First-principles data

r²SCAN on r²SCAN+rVV10 geometries run on bare Mo(110) surface, C atom (bonded to 3 H and C; one of 12 alike) of intact adsorbed Hf(OtBu)4, coverage 0.65 per nm² finished: ground-state q_Bader(C) = 0.06 e, QTAIM charge of C in the presence of the core hole, including the hole's charge = -1.12 e, adsorbate Bader electron gain in the core-hole state (overstates charge transfer) = 0.53, range of initial-state C 1s core-level shifts among like atoms (max − min) = 0.82 eV
r²SCAN on r²SCAN+rVV10 geometries run on ZrO₂(-111) (monoclinic, hydroxylated, bridging OH at 4.5 nm⁻²), C atom (bonded to H, O and C, and to O of the surface) of intact adsorbed MeCHO, coverage 0.75 per nm² (remark: a bond of the surface opens) finished: ground-state q_Bader(C) = 1.05 e, QTAIM charge of C in the presence of the core hole, including the hole's charge = -0.05 e, adsorbate Bader electron gain in the core-hole state (overstates charge transfer) = 0.58
r²SCAN on r²SCAN+rVV10 geometries run on hydroxylated anatase TiO2(001), with 4.7 terminal OH per nm², C atom (in C6H16N, which has no bond to the surface; bonded to 2 H, N and C; one of 3 alike) of reacted NEt3 (turned into C6H16N (with H from the slab, with no bond to the surface)), coverage 0.78 per nm² (remark: the real surface's full reconstruction is left out; other products may be lower) finished: ground-state q_Bader(C) = 0.27 e, QTAIM charge of C in the presence of the core hole, including the hole's charge = -0.78 e, adsorbate Bader electron gain in the core-hole state (overstates charge transfer) = 0.08, range of initial-state C 1s core-level shifts among like atoms (max − min) = 0.35 eV
r²SCAN on r²SCAN+rVV10 geometries run on clean β-Si₃N₄(0001) surface, C atom (in C2H5Ga; bonded to 3 H and C) of reacted GaEt3 (split into C2H5Ga (on N) and 2 × C2H5 (on Si)), coverage 0.67 per nm² (remark: the surface is metastable, as it has a lower form; other products may be lower) finished: ground-state q_Bader(C) = -0.09 e, QTAIM charge of C in the presence of the core hole, including the hole's charge = -1.08 e, adsorbate Bader electron gain in the core-hole state (overstates charge transfer) = 0.25